First-principles data

- tetragonal RuZr2 in I4/mmm, tetragonal: DFT (PBEsol) elastic modulus C13 99.17 GPa, elastic modulus C33 217.0 GPa, elastic modulus C44 66.48 GPa, direction-averaged Drude plasma frequency 4.668 eV, Drude ħω_p (ab-plane component) 5.241 eV, Drude ħω_p (c-axis component) 3.231 eV